Compound & Symmetry & System & Method & Calculated bandgap energy [eV] \\
\hline
AuYO(100) slab & P4/nmm & thickness t = 3.8 Å & DFT-HSE06 & 2.72 \\
Sn$_{4}$NiPd(010) slab & P2$_{1}$/c & thickness t = 10.4 Å & HSE03 & 0.00 \\
MgI$_{2}$ & P3m1 & isolated sheet, 4-layer-thick film & HSE06+D3 & 4.50 \\
CuLiNaF$_{6}$(11$\bar{2}$0) slab & P312 & thickness t = 7.5 Å & DFT-r2SCAN & 0.26 \\